Computed values

Crystal & Symmetry & Theory & Lowest optical phonon at the zone centre (negative if imaginary) [cm⁻¹] \\
\hline
LaIrAl2 & R3m & MACE-MPA-0 (machine-learned potential) & 78.88 \\